Task: estimate the r2SCAN result for ScHfSi in No. 125.
Answer: formation enthalpy -0.69 eV atom⁻¹